Computed values

Q: What does PBE0@PBE give for the (11-20) surface of NaNbO3 in R3c (5.5 Å film)?
A: The VBM depth below vacuum is 7.35 eV.